Simulation summary

LaHfGe3 in P63/mmc, (11-20) surface, 12.8 Å film | r²SCAN | workfunction 4.2 eV
Sc4PtAu2Zn in R-3m, Ni substitutional on Pt, 1 in 4 | LDA | mean density of states in a window of roughly ±0.4 eV centred on E_F 0.794 states/eV per atom